Simulation summary

Fe$_4$B$_3$ [Pnma, orthorhombic]
functional: r2SCAN
mean atomic volume: 8.6 Å3/atom